{"formula": "Zr4CuC2N", "sg": "R-3m", "xc": "r2SCAN", "E_f [eV atom⁻¹]": -1.01}
{"formula": "F₆H₈MoN₂", "sg": "P3̄m1", "xc": "r²SCAN+U+rVV10", "volume per atom [Å³/atom]": 8.4}